Calculated properties

compound, symmetry, case, theory, enthalpy relative to the hcp structure [meV/atom]
Cu, I4/mmm, at 9 GPa, GFN1-xTB (tight binding), 21.55